Simulation summary

compound & space group & case & method & remark & result \\
\hline
TiPtSe₄ & P3̄m1, trigonal & antimony atom occupying a titanium lattice site (Sb_{Ti}), 1/4 substitution & GGA-PBE & doubtful: it includes the strain energy of another functional's geometry & substitution energy E_sub 2.88 eV \\
C & - & substitutional fluorine (F_{C}) in a sheet, 1/32 substitution & HSE & doubtful: the step to a band edge, which was taken from another method's bands, may not hold here & EA 3.03 eV \\